DFT results

compound & case & functional & remark & result \\
\hline
amorphous InGaZnO4 & O atom (bonded to 3 In and 1 Ga at 1.95 to 2.34 Å), defect-free, quenched sample 4 & HSE06 on r2SCAN geometries & such values missed their lab check; a learned potential made the glass & nuclear quadrupole coupling constant C_Q of ¹⁷O 1.81 MHz \\
α-cristobalite SiO2 (101) with silanol number α_OH = 4.9 nm⁻² (single silanols) & N atom (in a molecule with no bond to the surface; bonded to 2 H and C; accepting an H bond from O, donating an H bond to O) of intact adsorbed (3-aminopropyl)triethoxysilane, coverage 0.61 × 10¹⁴ cm⁻² & r2SCAN ΔSCF on r2SCAN+rVV10 geometries & its lab check passed, but had no case like this & N 1s XPS peak position on a binding-energy scale zeroed at the adsorbate-free surface's vacuum level and calibrated with one measured line 405.01 eV \\